Computed values

When TaTi3Si4 (Pm) is calculated with HSE06, the volume is 14.7 Å^3/atom.